Calculated properties

compound; case; method; remark; EB(Hf 4f7/2) (adsorbate-free surface E_vac = 0, calibrated to one experimental line) [eV]
HfO₂(001) (monoclinic, fluorinated, bridging F: 7.6 nm⁻²); "surface Hf atom (bonded to 4 O and 2 F, and to F of the adsorbate; 1.1 Å below the adsorbate-free surface's top heavy atom; one of 2 alike) beside reacted hexafluorobutadiene (split into C4F5 (on Hf and O) and F (on Hf)), θ = 0.95 nm⁻²"; HSE06 ΔSCF on r2SCAN+rVV10 geometries; "its lab check passed, but had no case like this; one of several forms of this termination; the surface is metastable, as it has a lower form; its calibration, in a metal, may not carry over; other products may be lower; less sure for a transition metal in a compound"; 22.76
hydrogen-passivated Ge(100)-2×1 surface with a single H on every dimer atom; Hf atom (bonded to 4 Cl and H) of intact adsorbed HfCl4, θ = 0.78 nm⁻²; r2SCAN ΔSCF on r2SCAN+rVV10 geometries; "its lab check passed, but had no case like this; its calibration, in a metal, may not carry over; less sure, as electrons probably drifted into a level that the hole pulls down; less sure for a transition metal in a compound"; 22.27